Al1 In1 Te2 (Cm); GGA-PBEsol; density of states within about 0.4 eV of the Fermi energy: 0.250 states/eV per atom